BeZn3S4 (R3m) by HSE06+D3 => volume 17.9 Å³ per atom
CrK2O3 (C2/c) by r2SCAN+U => volume 15.3 Å³ per atom
ZnRh4Si2 (P4/mmm) by r2SCAN meta-GGA => volume 13.5 Å³ per atom
SnZrSi (C2/c) by r2SCAN meta-GGA => volume 19.8 Å³ per atom